Simulation summary

## Mg5NiPt6 in Immm
r2SCAN meta-GGA results
volume: 15.0 Å³ per atom